Crystal, Case, Functional, Remark, Result
a-InGaZnO₄ at a low density of 5.24 g/cm³, "In atom (bonded to 5 O; 3.69 Å from the defect) at interstitial H (charge -1; as H on metal; nearest metals Ga at 1.6 Å, Ga at 1.8 Å, Ga at 2.6 Å, Zn at 2.7 Å and Zn at 3.4 Å)", LAK on r2SCAN geometries, "such values missed their lab check, which had only other elements; a learned potential made the glass; usually not the lowest form at this charge", ¹¹⁵In quadrupole coupling C_Q (eQV_zz/h) -251 MHz
atomic Cl adsorbed on Mo/N-terminated β-Mo2N(001), -, rev-vdW-DF2, this method missed its lab check, adsorption energy E_ads (negative = bound) -4.24 eV; ΔE_form (ref. HCl(g) and H₂(g)) -1.96 eV
isolated neutral Fe–Hg diatomic system, for the lowest-energy unrestricted determinant found, scalar-relativistic Hartree-Fock, unlike r2SCAN's, N↑ − N↓ at 1.4 Å separation 6; N↑ − N↓ at 1.5 Å separation 6; N↑ − N↓ at 1.6 Å separation 6; N↑ − N↓ at 1.8 Å separation 6; N↑ − N↓ at 2 Å separation 6
"monoclinic P21/c-phase HfO₂ containing Zr on 25% of the cation sites, with the dopants filling one cation plane and then the adjacent one, normal to the polar phase's c axis", "variable-cell relaxation to zero stress, Hf₂₄Zr₈O₆₄ supercell", r2SCAN+rVV10, -, computed VBM–CBM gap (counting any defect levels) 4.4 eV
gas-phase dissociation MoCpMe → MoMe + Cp, -, ωB97M-V//ωB97X-D3(BJ), not checked against measurements, 0 K bond dissociation energy 3.33 eV
a-SiO₂ with a surface OH coverage of 4.1 per nm², "reaction [C4H12NSi]* + Mo(cht)(CO)3 → [C4H12NSi]Mo(cht)(CO)2* + CO (Mo(cht)(CO)3 = tricarbonyl(cycloheptatriene)molybdenum) at a full inhibitor layer of bis(dimethylamino)dimethylsilane (bound by SiMe2(NMe2)2 + H* → SiC4H12N* + C2H7N; 2.1 per nm²), less one molecule per cell,, supercell area of 1.45 nm²", optB88-vdW//r2SCAN+rVV10, "not checked against measurements; a lower path may exist; from a constrained structure, not a true saddle; one patch of a glass that a learned potential made; the constraint may raise the top; the reference layer relaxed to a lower form; the slab has a lower form", transition-state energy relative to the separated reactants 1.06 eV; activation barrier relative to the adsorbed state 2.10 eV
elementary step SiCl₃CH₃* + * → CH₃* + SiCl₃* on Si-terminated NiSi₂(111), -, harmonic transition-state theory on optB88-vdW//rev-vdW-DF2, the same calculation in rev-vdW-DF2 missed its lab check on barriers, "log10(k_1/s⁻¹), forward step, T = 200 °C -6.5; log10(k_1/s⁻¹), forward step, T = 300 °C -3.1; log10(k_1/s⁻¹), forward step, T = 400 °C -0.7; log10 of the reverse rate constant in s⁻¹ at 300 °C, per site at unit coverages -9.4; log10 of the reactive uptake coefficient per gas-surface collision at T = 300 °C -15.0"
ligand-loss step Al(CH₃CH(CH₂)CH₃)3Br(ad) → Al(CH₃CH(CH₂)CH₃)2Br(ad) + CH₃CH(CH₂)CH₃(ad) on the Al-terminated Al₃Ta(110) slab, -, harmonic transition-state theory on rev-vdW-DF2, "this method missed its lab check on barriers; only an estimate, as no saddle converged", "log10(k_1/s⁻¹), forward step, T = 200 °C 7.4; log10(k_1/s⁻¹), forward step, T = 300 °C 8.3; log10(k_1/s⁻¹), forward step, T = 400 °C 8.9; log10 of the reverse rate constant in s⁻¹ at 300 °C, per site at unit coverages 3.9"
4H-SiC(0001̄) with single-bilayer steps and hydrogen passivation everywhere but the reaction site, "reaction SiHCl3(g) → SiHCl2* + Cl* (dissociative adsorption; SiHCl2 goes to the C atom and Cl to the Si atom) at an atom of a step's edge and the lower terrace's nearest (bare Si and bare C), surface supercell of 2.62 nm²", RPBE//r2SCAN+rVV10, not checked against measurements, precursor-state adsorption energy before reaction (negative = bound) 0.06 eV; reaction energy from separated reactants to product -0.43 eV
the intermediate in the aqueous oxidation of the Si-Si bond of SiH2(OH)-Si(SiH3)(GeH3)2 (a cluster model of SiGe) by HO2⁻, "3 further explicit waters, etchant at 1 mol/L, multistep oxidation; at this point: adduct", ωB97M-V/SMD//B3LYP-D4, -, Wiberg bond index (WBI) for the Si-Si bond to the departing group 0.87; partial charge on the central Si from IAO population analysis 0.93 e; partial charge on the leaving silicon from intrinsic atomic orbital analysis -0.15 e
a free-standing (001) film of 2 cation layers cut from non-polar orthorhombic (Pbcn) ZrO2, "indexed on a 5.0 × 5.6 × 5.2 Å cell, bare", one-shot HSE06 on r2SCAN+rVV10 orbitals and geometries, "not checked against measurements; the Pbcn crystal isn't quite a minimum; the film left that phase as it relaxed, and what it became depends on the search", "surface excess energy per unit area relative to the parent crystal, averaged over both sides 1.131 J m⁻²; excess energy over the monoclinic bulk crystal (space group P21/c) 1105.0 meV per cation"
monoclinic HfO₂, "P_O, most stable configuration of each charge state", DD-r2SCAN, not checked against measurements, "lowest diagonal component of the elastic dipole tensor in its principal axes, for charge state -1 and a Fermi level at the valence band edge (positive if it swells the crystal) -3.1 eV; second-largest principal value of the elastic dipole tensor P_ij at q = -1 with the Fermi level at the valence band edge (positive sign for expansion) 12.0 eV; P_1 in the -1 charge state for E_F = E_v (elastic dipole principal values ordered P_1 ≥ P_2 ≥ P_3, positive for dilatation of the crystal) 26.6 eV"
"clean Si(001)-2×1, strained by +3.0% in its plane", "reaction SiH2Cl2(g) → SiHCl2* + H* (dissociative adsorption) at the two atoms of one dimer (bare Si and bare Si), 2.51 nm² cell", r2SCAN+rVV10, -, d(Si–Si) at the TS (bond formed) 2.95 Å; transition-state interatomic distance of the H–Si bond made in the reaction 1.67 Å; TS bond length of the Si–H bond that is cleaved 1.61 Å; lower limit of the transition-state imaginary frequency 82 cm⁻¹
isolated slab with 5 metal-atom layers built from bulk ferroelectric Pca21 Hf₀.₅Zr₀.₅O₂ in the (111) orientation, "polarization along the c axis, alternating Hf/Zr layers, per 45 Å² surface cell: 3 adsorbed H₂O per side, 1 H⁺ moved from the positive to the negative side", r2SCAN+rVV10, not checked against measurements, mean cation Bader charge Q_B in cation layer 1 from the positively polarised surface 2.67 e; mean cation Bader charge Q_B in cation layer 2 from the positively polarised surface 2.67 e; mean cation Bader charge Q_B in cation layer 3 from the positively polarised surface 2.67 e; mean cation Bader charge Q_B in cation layer 4 from the positively polarised surface 2.67 e; mean cation Bader charge Q_B in cation layer 5 from the positively polarised surface 2.67 e
the reaction cyclo[CCHCHCHCH]* → CHCHCHCHC* on Ni/Si-terminated NiSi(010) (axes b < a < c), -, RPBE//rev-vdW-DF2, -, E_a from the adsorbed reactant 1.58 eV
ferroelectric orthorhombic (Pca2_1) ZrO₂ (001) film sandwiched between short-circuited NiO₂-terminated LaNiO₃(001) electrodes, "8 cation planes thick, cubic perovskite LaNiO3 strained to fit the film, abrupt single-domain model, polarization counted from cubic fluorite", RPBE on r2SCAN+rVV10 geometries, "not checked against measurements; the electrode is strained by up to 5.7%; an electrode reconstructed; carriers spilled into the film in r2SCAN+rVV10, so barriers and fields reflect a pinned band edge, not the interface", normal component of the electric field within the film (negative if directed against the polarisation) -1.5 MV/cm
"P21/c Hf₀.₅Zr₀.₅O₂ with 6.25% of the cations replaced by Al, charge-balanced by O vacancies at 1.56% site concentration", "epitaxially strained to the (111) plane of the polar phase at +2% biaxial strain, in its own lowest-energy orientation, single Hf₁₅Zr₁₅Al₂O₆₃ SQS", r2SCAN+rVV10, -, average Bader charge per Al atom 2.59 e; average Bader charge per Hf atom 2.71 e; average Bader charge per Zr atom 2.68 e; average Bader charge per O atom -1.37 e
bare rutile TiO2(110), "reaction Ti* + ZrCl4(g) → [1 Zr in Ti's place]* + TiCl4(g) at a top Ti atom (originally bonded to 5 O), 1.15 nm² cell", HSE06-D3(BJ)//r2SCAN+rVV10, not checked against measurements; sensitive to the slab's thickness, ΔE_conv 0.04 eV
amorphous oxide with a metal composition of In:Ga:Zn = 2:2:1, "O atom (bonded to 2 In and 2 Ga at 1.88 to 2.36 Å), defect-free, melt-quenched sample 6", r2SCAN with semicore states, such values missed their lab check; a learned potential made the glass, oxygen-17 quadrupolar coupling C_Q -4.00 MHz
7 at.% F-doped silica glass (SiOF) modeled as Si₃₆F₈O₆₈, "reaction Si-F + H2O → Si-OH + HF of one molecule with one Si-F bond, at the bond site of the lowest-energy saddle point identified", PBE0-D3(BJ) on r2SCAN+rVV10 geometries, "barely checked against measurements; the glass is a bond-switching model; probably about 0.2 eV too low, to judge by coupled cluster on molecules", activation barrier ΔE‡ referenced to the molecule's most stable precursor state at the bond 0.40 eV
Si₃₀B₈O₇₂ glass (a borosilicate with cation ratio B:Si = 4:15), "reaction B-O + NH3 → B-NH2 + H-O of one molecule with one B-O bond, one site picked for a low-lying product, d(B–O) = 1.37 Å, ∠B–O–B = 130°, attacked B bound to 3 O, leaving O to 2 B", rev-vdW-DF2 on r2SCAN+rVV10 geometries, not checked against measurements; the glass is a bond-switching model, energy of the pre-reaction complex relative to the gas-phase molecule and the bare glass -1.02 eV
nitrided SiO₂/4H-SiC(112̄0), C atom (bonded to 1 H at 1.08 Å and 3 Si at 1.86 to 1.87 Å; bonded to the added H; 3.9 Å into the 4H-SiC from the interface) at a Si vacancy with added 4 H (charge 0; 1.9 Å into the 4H-SiC from the interface) in a stack, PBEsol ΔSCF on HSE06 geometries, atoms' shifts narrowly missed their lab check; one small model of the interface, C 1s chemical shift relative to the same atom in the absence of the defect -0.03 eV; contribution of initial-state effects to the carbon 1s XPS shift compared with the same atom without the defect -0.26 eV; final-state term of ΔE_B(C 1s) relative to the same atom in the defect-free model 0.23 eV
isolated neutral He–Br diatomic system, "state: lowest found, energy reference: free atoms", scalar-relativistic CCSD(T), not checked against measurements, potential energy of interaction with the atoms 0.3 Å apart 594.5 eV; potential energy of interaction with the atoms 0.35 Å apart 420.7 eV; potential energy of interaction with the atoms 0.4 Å apart 310.0 eV; potential energy of interaction with the atoms 0.45 Å apart 233.7 eV; potential energy of interaction with the atoms 0.5 Å apart 177.8 eV; potential energy of interaction with the atoms 0.6 Å apart 104.1 eV
short-circuited Ir(111)/wurtzite GaN(0001)/Ir(111) capacitor, "sharp-interface monodomain model, 8 cation planes numbered from tail to head of P, Ir (fcc, Fm-3m) strained to the film's in-plane cell", r2SCAN+rVV10, not checked against measurements, out-of-plane polar offset Δz(cation–anion) at cation plane 1 0.63 Å; out-of-plane polar offset Δz(cation–anion) at cation plane 2 0.64 Å; out-of-plane polar offset Δz(cation–anion) at cation plane 3 0.64 Å; out-of-plane polar offset Δz(cation–anion) at cation plane 4 0.64 Å; out-of-plane polar offset Δz(cation–anion) at cation plane 5 0.64 Å; out-of-plane polar offset Δz(cation–anion) at cation plane 6 0.64 Å
"AlN (wurtzite), Lu content 33.3% of cation sites", "0 GPa, Al₃₂Lu₁₆N₄₈ quasirandom supercell, single configuration", HSE06 hybrid DFT, the same calculation in r2SCAN+rVV10 missed its lab check, kt2 (electromechanical coupling) 16.2 %
the reaction Ti(N(CH3)2)2* + H* → Ti(N(CH3)2)* + HN(CH3)2* on Si-terminated TiSi(210) (axes b < c < a), -, harmonic transition-state theory on r2SCAN+rVV10//rev-vdW-DF2, "the same calculation in rev-vdW-DF2 missed its lab check on barriers; only an estimate, as no saddle converged", "log10 of the reverse rate constant in s⁻¹ at 300 °C, per site at unit coverages 7.0"
bare GaN(10-10), "C atom (in CH3O; bonded to 3 H and O) of reacted MeOH (split into CH3O (on Ga) and H (on N)), coverage 1.01 per nm²", r2SCAN+rVV10, other products may be lower, shortest C-H bond distance 1.09 Å; longest C-H bond distance 1.10 Å; internuclear distance of the carbon-oxygen bond 1.41 Å; height relative to the topmost heavy atom of the surface before adsorption 2.6 Å
phosphosilicate glass with one P to eight Si (modelled as Si32P4O74), "reaction P-O + H2O → P-OH + H-O of one molecule with one P-O bond, at one 1.57 Å bond picked as typical, with the attacked P bonded to 4 O, and the leaving O to 1 P and 1 Si at an angle of 132° to the bond, in the product", r2SCAN+rVV10, the glass is a bond-switching model, P(attacked)–O(leaving) distance 2.97 Å; distance between the attacked P and the O of the molecule 1.57 Å; separation between the incoming molecule's O and the transferred H 3.93 Å; O(leaving)–H(transferred) distance 0.98 Å
a-Ta₂O₅ with a surface OH coverage of 4.7 per nm², "reaction O-H* + Hf(NMe2)4 → O-Hf(NMe2)3* + HNMe2 (Hf(NMe2)4 = tetrakis(dimethylamido)hafnium) at a full inhibitor layer of (dimethylamino)trimethylsilane (bound by SiMe3(NMe2) + H* → SiC3H9* + C2H7N; 3.9 per nm²), less one molecule per cell,, supercell area of 1.27 nm²", r2SCAN+rVV10, not checked against measurements; one patch of a glass that a learned potential made; the slab has a lower form, "ΔE, separated reactants → adsorbed products -0.94 eV; ΔE, separated reactants → separated products -0.92 eV"
Cl substituting for Ti at the (101) twin boundary in C54 TiSi2, "2.49 solute atoms per nm², with a the shortest axis and c the longest", r2SCAN meta-GGA, -, shortest chlorine-silicon distance 2.25 Å; shortest chlorine-titanium distance 2.48 Å; Bader charge of the Cl solute -0.88 e; solute-induced expansion normal to the boundary (relative to the clean boundary) 0.16 Å
amorphous In-Ga-Zn oxide (In:Ga:Zn = 1:4:1), "O atom (bonded to 4 Ga; to 3 Ga without the defect; 2.87 Å from the defect) at interstitial H (charge -1; as H on metal; nearest metals Ga at 1.5 Å, Zn at 1.7 Å, Ga at 2.9 Å, Ga at 3.3 Å and Ga at 3.4 Å)", HSE06 on r2SCAN geometries, such values missed their lab check; a learned potential made the glass; usually not the lowest form at this charge, oxygen-17 quadrupolar coupling C_Q 4.75 MHz
process Nb(O)H₃(g) + e⁻ → NbH₃(g) + O⁺(g) + 2e⁻, -, r2SCAN-D4//ωB97X-D3(BJ), not checked against measurements; a structure keeps a stray imaginary mode, thermochemical threshold at 0 K 21.73 eV